Simulation summary

r²SCAN predicts that the (010) surface of NaLa2SbO6 (space group P21/c) has a surface formation energy of 1.1 J m⁻².